First-principles data

Formula & System & Functional & Remark & Net spin on all the F atoms [electrons] & Net spin on all the Hf atoms [electrons] & Net spin on all the O atoms [electrons] \\
\hline
ferroelectric orthorhombic HfO$_2$ & F at the O position paired with F at the O position ($\mathrm{F_{O}}$–$\mathrm{F_{O}}$), S = 1/2 center of charge +1 and roughly C1 symmetry, on one O site coordinated by 3 Hf at 2.10 Å on average and another by 3 Hf at 2.10 Å on average & r²SCAN on HSE06 geometries & this charge is never the stable one; the electron may be partly the host's own & 0.08 & 0.62 & 0.30 \\